First-principles data

We ran r²SCAN on regular O site near the interface between amorphous InGaZnO4 and amorphous SiO2 on top of it (1.3 Å into the amorphous InGaZnO4 from interface 1, total charge +1, reaction: O-H → H on another O, sought towards the channel's middle) (remark: one path at one site in one model; may include a change elsewhere in the stack; only H's modes are counted; not checked against measurements) and found that its zero-point correction to the forward barrier (with hydrogen) is -0.128 eV, its zero-point correction to the forward barrier (with deuterium) is -0.090 eV, its zero-point correction to the reverse barrier (with hydrogen) is -0.131 eV, its zero-point correction to the reverse barrier (with deuterium) is -0.093 eV, its zero-point correction to the reaction energy (with hydrogen) is 0.004 eV and its zero-point correction to the reaction energy (with deuterium) is 0.002 eV.

We ran r²SCAN on near-interface oxygen vacancy in a-HfO2/a-In2O3 (0.0 Å into the amorphous HfO2 from interface 1, total charge 0, reaction: the O vacancy + H2 → 2 H on its cations) (remark: one path at one site in one model; may include a change elsewhere in the stack; only H's modes are counted; not checked against measurements) and found that its zero-point correction to the forward barrier (with hydrogen) is -0.198 eV, its zero-point correction to the forward barrier (with deuterium) is -0.140 eV, its zero-point correction to the reverse barrier (with hydrogen) is -0.125 eV, its zero-point correction to the reverse barrier (with deuterium) is -0.088 eV, its zero-point correction to the reaction energy (with hydrogen) is -0.074 eV and its zero-point correction to the reaction energy (with deuterium) is -0.052 eV.

We ran r²SCAN on a Si dangling bond (three Si back-bonds) near the interface of SiO2 on Si0.75Ge0.25(001) coherently strained to Si (0.8 Å into the Si0.75Ge0.25 from interface 2, total charge -1, reaction: Si-H + H in a bond of the channel → bare Si + H2) (remark: one path at one site in one model; the bonds that change differ from those named; the reactants have a lower arrangement; the products have a lower arrangement; only H's modes are counted; the same calculation in HSE06 missed its lab check) and found that its zero-point correction to the forward barrier (with hydrogen) is -0.131 eV, its zero-point correction to the forward barrier (with deuterium) is -0.093 eV, its zero-point correction to the reverse barrier (with hydrogen) is -0.096 eV, its zero-point correction to the reverse barrier (with deuterium) is -0.068 eV, its zero-point correction to the reaction energy (with hydrogen) is -0.035 eV and its zero-point correction to the reaction energy (with deuterium) is -0.025 eV.

We ran r²SCAN on an N dangling bond (backed by two Si) near the interface of Si3N4 on the polar faces of Al0.25Ga0.75N (3.3 Å into the amorphous Si3N4 from interface 2, the N face, (000-1), of Al0.25Ga0.75N against Si3N4, total charge +1, reaction: N-H + H on an anion → bare N + H2) (remark: one path at one site in one model; the end differs between HSE06 and r2SCAN; a lower spin state wasn't relaxed; only H's modes are counted; not checked against measurements) and found that its zero-point correction to the forward barrier (with hydrogen) is -0.341 eV, its zero-point correction to the forward barrier (with deuterium) is -0.241 eV, its zero-point correction to the reverse barrier (with hydrogen) is -0.126 eV, its zero-point correction to the reverse barrier (with deuterium) is -0.089 eV, its zero-point correction to the reaction energy (with hydrogen) is -0.215 eV and its zero-point correction to the reaction energy (with deuterium) is -0.152 eV.

When Si dangling bond with two N and one O back bonds near the Si(001)/Si2N2O interface (3.5 Å into the amorphous Si2N2O from interface 1, total charge 0, reaction: Si• + HCl → Si-Cl + H) is calculated with r²SCAN (remark: one path at one site in one model; an end point may not be fully relaxed; more than one step, with one saddle converged; the path dips below its start; the products have a lower arrangement; only H's modes are counted; not checked against measurements), the zero-point correction to the forward barrier (with hydrogen) is -0.141 eV, the zero-point correction to the forward barrier (with deuterium) is -0.100 eV, the zero-point correction to the reverse barrier (with hydrogen) is -0.016 eV, the zero-point correction to the reverse barrier (with deuterium) is -0.011 eV, the zero-point correction to the reaction energy (with hydrogen) is -0.125 eV and the zero-point correction to the reaction energy (with deuterium) is -0.089 eV.

When a trivalent silicon defect bonded to three oxygen atoms near the interface of SiO2 on the polar faces of 4H-SiC (4.6 Å into the amorphous SiO2 from interface 1, the Si face, (0001), of 4H-SiC against SiO2, total charge 0, reaction: Si• + HF → Si-F + H) is calculated with r²SCAN (remark: one path at one site in one model; the released atom ends up bonded, not free; an end point may not be fully relaxed; more than one step, with one saddle converged; the reactants have a lower arrangement; only H's modes are counted; not checked against measurements), the zero-point correction to the forward barrier (with hydrogen) is -0.160 eV, the zero-point correction to the forward barrier (with deuterium) is -0.113 eV, the zero-point correction to the reverse barrier (with hydrogen) is -0.110 eV, the zero-point correction to the reverse barrier (with deuterium) is -0.078 eV, the zero-point correction to the reaction energy (with hydrogen) is -0.050 eV and the zero-point correction to the reaction energy (with deuterium) is -0.035 eV.